Compound; Space group; Functional; Remark; Formation energy from the elements [eV atom⁻¹]
Ga3AlIn2N6; P1, no. 1; SOGGA11; -; -0.3
MgP2; Pna21, no. 33; GGA-PBEsol; -; -0.4
Pd3Ca2Ge; R-3m, no. 166; SevenNet-0 (machine-learned potential); -; -0.8
BiYSr2O6; C2/m, no. 12; GGA-PBEsol; -; -2.5
ZrHf2SSe5; Cm, no. 8; r²SCAN+D3(BJ); -; -1.6
B5N4P; I-4m2, no. 119; SevenNet-l3i5 (machine-learned potential); doubtful: it relaxed to a cell whose proportions differ from the given one's by over 8%; -0.9
In3Ir2Ti3; P-62m, no. 189; HSE; doubtful: it includes the strain energy of another functional's geometry; -0.7
Na2HfCl4Br2; I4/m; r²SCAN+D3(BJ)-ATM; -; -2.0
AgMgBaGe2; I-4m2, no. 119; PET-OMAD-S (machine-learned potential); -; -0.5
ZrYP2; R-3m, no. 166; r²SCAN; -; -1.7
Al4Ga2N3As3; Cm, no. 8; LDA; doubtful: it includes the strain energy of another functional's geometry; -0.6
ThCdK2TeS3; Pm, no. 6; r²SCAN; -; -1.6
NiPtV; P-6m2, no. 187; optB86b-vdW; -; -0.4
Ge3Te4; R-3m, no. 166; rVV10; -; -0.1
TiTe; P-6m2, no. 187; AM05; doubtful: it includes the strain energy of another functional's geometry; -0.7
BiLuLi2Te4; P2/m, no. 10; HSE; -; -1.0